DFT results

* clean Co(0001) compared with amorphous SiO$_2$ with an OH density of 4.1 nm⁻², initial uptake of MoCl5 after the inhibitor acetylacetone (enol) (100 Pa; a full layer wherever it stays), gas-phase precursor at a pressure of 10 Pa: transition-state theory on r2SCAN+rVV10 (no better than guessing on published processes) (remark: this method missed its lab check on sticking probabilities; first steps on ideal surfaces, not a film's selectivity; one patch of a glass that a learned potential made; the slab has a lower form; this approach missed its lab check on selectivity; uptake on Co(0001) is rough; uptake on SiO2 may be too low) log10 of the Co(0001)/SiO$_2$ uptake rate ratio at 250 °C 1.0